DFT results

- single Fe adatom on suspended graphene with a tetravacancy made by removing one C atom and its three neighbours, each of its 6 edge atoms terminated by one H, adatom at its binding site: r²SCAN+rVV10 (remark: the spin state depends on the k-mesh) Fe magnetic moment (Hirshfeld) 2.81 μ_B, total magnetic moment 2 μ_B